Computed values

crystal & space group & system & theory & remark & result \\
\hline
rhombohedral MnFe$_{5}$Si$_{4}$ (0001) & R-3m & - & r2SCAN meta-GGA & - & surface energy per unit area 1.9 J/m² \\
Ti3Ni2Zn & Fd-3m & - & r2SCAN meta-GGA & - & computed bandgap energy 0.0 eV \\
Ba2CaIn2O6 & I4/mmm & (001) surface, slab: large & the study of adsorption in HSE06+D4 (starting from r²SCAN's structures) & - & CO adsorption energy (HSE06+D4) -0.70 eV \\
trigonal Ni$_{9}$Cu$_{3}$O (0001) & P-31m & - & r2SCAN meta-GGA & - & surface energy per unit area 1.7 J/m² \\
orthorhombic Ni$_{7}$Te$_{4}$ & Immm & - & r2SCAN meta-GGA & - & atomic volume 17 Å³ per atom \\
monoclinic Rb$_{2}$Zn$_{3}$Sn$_{2}$S$_{8}$ & C2 & - & r2SCAN meta-GGA & - & shear modulus 24 GPa; E 60 GPa \\
monoclinic Os$_{4}$ZnAl$_{6}$Si & P2 & - & r2SCAN meta-GGA & - & clamped-ion permittivity ε$_{∞}$ computed with the r2SCAN functional 18.67 \\
monoclinic LiYSnWO$_{6}$ & P2$_{1}$ & - & r2SCAN meta-GGA & - & B$_{0}$ 66 GPa \\
triclinic Cu(NO$_{3}$)$_{2}$ (001) & P-1 & - & r²SCAN+U+rVV10 & perhaps lowered by a distortion & surface energy per unit area 0.2 J/m² \\
tetragonal Th$_{3}$Ta$_{2}$N$_{7}$ & I4/mmm & - & r2SCAN meta-GGA & - & atomic volume 14 Å³ per atom \\
BaSc4Ru4 & I4/mmm & - & r2SCAN meta-GGA & - & computed bandgap energy 0.0 eV \\
cubic Sc$_{9}$Co$_{3}$Ga$_{4}$ & Pm-3m & - & r2SCAN meta-GGA & - & computed bandgap energy 0.0 eV \\